Computed values

Q: What does ωB97M-V//r²SCAN+rVV10 give for the reaction O-H* + Si(nBu)(OH)3 → O-Si(nBu)(OH)2* + H2O (Si(nBu)(OH)3 = butyltrihydroxysilane) on OH-terminated amorphous SiO2 (4.1 OH nm⁻²) (1.45 nm² cell) (remark: r2SCAN+rVV10 missed its lab check on barriers; one patch of a glass that a learned potential made; the slab has a lower form)?
A: The activation barrier from the adsorbed state is 1.30 eV and the apparent activation energy relative to the separated reactants is -0.07 eV.